{"formula": "Ca2O2Cl3", "sg": "C2/m", "xc": "MACE-MPA-0 (machine-learned potential)", "remark": "doubtful: it relaxed to a cell whose proportions differ from the given one's by over 8%", "lowest optical-branch frequency at the BZ center (negative for an imaginary mode) [1/cm]": 77.76}
{"formula": "CsMgCuSe2", "sg": "Cmme", "xc": "DFT-PBEsol", "lowest optical-branch frequency at the BZ center (negative for an imaginary mode) [1/cm]": -51.53, "mean electronic dielectric constant ε∞": 5.119, "orientationally averaged refractive index in the long-wavelength limit": 2.263}
{"formula": "HgP2", "sg": "P63/mmc", "xc": "r²SCAN+D3(BJ)", "lowest optical-branch frequency at the BZ center (negative for an imaginary mode) [1/cm]": 14.84}
{"formula": "ordered Cd1.5Zn0.5In", "sg": "P4/mmm", "xc": "PET-OMat-S (machine-learned potential)", "remark": "doubtful: it relaxed to a cell whose proportions differ from the given one's by over 8%", "lowest optical-branch frequency at the BZ center (negative for an imaginary mode) [1/cm]": 23.97}
{"formula": "Y2Ir2Cu", "sg": "Immm", "xc": "DFT-HSE06", "lowest optical-branch frequency at the BZ center (negative for an imaginary mode) [1/cm]": 85.88}
{"formula": "SrCaBi4O8", "sg": "Cm", "case": "-1.2% biaxial strain in the (100) plane", "xc": "rVV10", "lowest optical-branch frequency at the BZ center (negative for an imaginary mode) [1/cm]": 36.31}
{"formula": "Ba2In2O5", "sg": "P21/c", "xc": "DFT-HSE06", "lowest optical-branch frequency at the BZ center (negative for an imaginary mode) [1/cm]": -71.13}
{"formula": "SrAuCuSi2", "sg": "I-4m2", "case": "+0.8% uniaxial strain along [001]", "xc": "DFT-PBEsol", "lowest optical-branch frequency at the BZ center (negative for an imaginary mode) [1/cm]": 75.16}
{"formula": "Nb8Pd", "sg": "I4/mmm", "xc": "DFT-PBEsol", "lowest optical-branch frequency at the BZ center (negative for an imaginary mode) [1/cm]": 123.3}
{"formula": "NiCu3In2", "sg": "P-3m1", "case": "(10-10) plane strained biaxially by +2.4%, remaining dimensions unchanged", "xc": "DFT-r2SCAN", "lowest optical-branch frequency at the BZ center (negative for an imaginary mode) [1/cm]": 60.24}
{"formula": "K2AlInTe4", "sg": "I-42m", "xc": "DFT-PBEsol", "lowest optical-branch frequency at the BZ center (negative for an imaginary mode) [1/cm]": 51.88, "mean electronic dielectric constant ε∞": 7.362, "orientationally averaged refractive index in the long-wavelength limit": 2.713}
{"formula": "Ti2CuAg3", "sg": "P-6m2", "case": "-1.5% biaxial strain in the (11-20) plane", "xc": "EAM (force field)", "lowest optical-branch frequency at the BZ center (negative for an imaginary mode) [1/cm]": -39.48}
{"formula": "CaAl2C2", "sg": "P-3m1", "xc": "DFT-PBEsol", "lowest optical-branch frequency at the BZ center (negative for an imaginary mode) [1/cm]": 201.9, "mean κ_lat (T = 300 K) [W/(m·K)]": 27.17, "basal-plane (⊥ c) lattice thermal conductivity at T = 300 K [W/(m·K)]": 31.63, "lattice thermal conductivity parallel to c (300 K) [W/(m·K)]": 18.24, "average lattice thermal conductivity of the isotopically pure crystal at 300 K [W/(m·K)]": 27.90, "mean electronic dielectric constant ε∞": 9.123}
{"formula": "Cu2CdTiS2Se2", "sg": "Fmm2", "xc": "DFT-PBEsol", "lowest optical-branch frequency at the BZ center (negative for an imaginary mode) [1/cm]": 49.40}
{"formula": "TaW3", "sg": "Immm", "xc": "rev-vdW-DF2", "lowest optical-branch frequency at the BZ center (negative for an imaginary mode) [1/cm]": 145.2}
{"formula": "VMnCd", "sg": "I4mm", "xc": "DFT-r2SCAN", "lowest optical-branch frequency at the BZ center (negative for an imaginary mode) [1/cm]": 131.0}